At the r2SCAN with independent particles and G0W0's gap level, Mg₆GeO₈ (space group #225) (gap: G0W0, wavelength: 150, thickness: 500) shows a spread of the onset of absorption between polarisations of 0.00 eV, an absorption coefficient at 150 nm of 12.70 per μm, a limiting solar efficiency of a film 500 nm thick of 0.0 %, an electronic permittivity by independent particles of 2.70 and a Abbe number of 86.4.
According to r2SCAN with independent particles and HSE06's gap, Cs2Hg3I8 (space group Cm) (gap: HSE06, wavelength: 589, thickness: 500) has a spread of the onset of absorption between polarisations of 0.19 eV, an absorption coefficient at 589 nm of 0.00 per μm, a limiting solar efficiency of a film 500 nm thick of 7.9 % and an electronic permittivity by independent particles of 4.08.
At the r2SCAN+rVV10 with independent particles and HSE06's gap level, ZnHg₃S₄ (space group #215) (gap: HSE06, wavelength: 589, thickness: 500) shows a spread of the onset of absorption between polarisations of 0.00 eV, an absorption coefficient at 589 nm of 8.69 per μm, a limiting solar efficiency of a film 500 nm thick of 31.2 % and an electronic permittivity by independent particles of 7.56.
At the r2SCAN with independent particles and HSEsol's gap level, AlGaSb₂ (space group #160) (gap: own, wavelength: 589, thickness: 500) shows a spread of the onset of absorption between polarisations of 0.13 eV, an absorption coefficient at 589 nm of 4.86 per μm, a limiting solar efficiency of a film 500 nm thick of 27.6 % and an electronic permittivity by independent particles of 11.60.
According to r2SCAN+U with independent particles and HSE06's gap, CeSr₂O₄ (space group #55) (gap: HSE06, wavelength: 589, thickness: 500) has a spread of the onset of absorption between polarisations of 0.14 eV, an absorption coefficient at 589 nm of 0.00 per μm, a limiting solar efficiency of a film 500 nm thick of 0.0 %, an electronic permittivity by independent particles of 3.73 and a Abbe number of 29.5.
According to r2SCAN+rVV10 with independent particles and HSE06's gap, SrICl (space group #62) (gap: HSE06, wavelength: 589, thickness: 500) has a spread of the onset of absorption between polarisations of 0.20 eV, an absorption coefficient at 589 nm of 0.00 per μm, a limiting solar efficiency of a film 500 nm thick of 0.0 %, an electronic permittivity by independent particles of 3.39 and a Abbe number of 29.9.
At the r2SCAN with independent particles and G0W0's gap level, GaMgF₅ (space group #20) (gap: G0W0, wavelength: 157, thickness: 500) shows a spread of the onset of absorption between polarisations of 0.01 eV, an absorption coefficient at 157 nm of 0.00 per μm, a limiting solar efficiency of a film 500 nm thick of 0.0 %, an electronic permittivity by independent particles of 1.92 and a Abbe number of 165.7.
According to r2SCAN with independent particles and HSE06's gap, Ba₂HBr₂F (space group #129) (gap: HSE06, wavelength: 589, thickness: 500) has a spread of the onset of absorption between polarisations of 0.64 eV, an absorption coefficient at 589 nm of 0.00 per μm, a limiting solar efficiency of a film 500 nm thick of 0.0 %, an electronic permittivity by independent particles of 3.34 and a Abbe number of 33.7.